Computed values

TlIn3P4 (#121)
functional: r²SCAN+rVV10
average volume per atom: 25.9 Å^3/atom

NaSr6O6(O2) (#11)
functional: GGA-PBEsol
elastic shear modulus: 42 GPa
Young modulus: 106 GPa